{"compound": "γ-ZrH (101)", "system": "film thickness 5.4 Å", "method": "r2SCAN", "film thickness t from the outermost nuclear positions [Å]": 4.365, "minimum atomic pair distance r_min [Å]": 2.016}
{"compound": "Zn5PdSr2", "space_group": "P21/m", "system": "Ga_{Zn} defect (3-fold site), sublattice concentration 1/20", "method": "PBEsol", "DOS within ~0.4 eV of EF [states/eV per atom]": 0.477}
{"compound": "Hf3Au2CuAl3", "space_group": "P-62m", "system": "(10-10) surface, 11.6 Å film", "method": "HSE06", "theoretical electronic band gap [eV]": 0.00}
{"compound": "HgCd2SSe2", "space_group": "P3m1", "method": "LDA", "single-crystal elastic constant C44 [GPa]": 13.96, "νH": 0.375, "polycrystalline longitudinal sound velocity [km/s]": 3.544, "polycrystalline shear wave velocity [km/s]": 1.587, "θD from elastic constants [K]": 178.4}
{"compound": "Ag2Ca", "space_group": "Imma", "system": "Hf_{Ca} defect, sublattice concentration 1/8", "method": "mBEEF", "remark": "doubtful: it includes the strain energy of another functional's geometry", "energy of substitution [eV]": 2.27}
{"compound": "PdGaAl", "space_group": "I4mm", "system": "(100) surface, 6.7 Å film", "method": "SevenNet-l3i5 (machine-learned potential)", "surface formation energy [J/m^2]": 1.02}
{"compound": "In2PSb (001)", "space_group": "P21/m", "system": "film thickness 10.8 Å", "method": "LDA", "electron work function [eV]": 4.35}
{"compound": "GaInSe2", "space_group": "P3m1", "system": "nanosheet, number of layers: 2", "method": "PET-OMAD-S+D3(BJ) (machine-learned potential)", "cleavage energy [J/m^2]": 0.53}